Calculated properties

Ta$_{3}$Mo in No. 129, (101)-oriented surface, 9.4 Å thin film by PBEsol -> work function 3.84 eV
NiCuTe, (001) slab, thickness t ≈ 12 Å (ordered-cell indices), Mn substitution at the outermost Cu sites by HSE06 -> net magnetic moment 0.72 μB per atom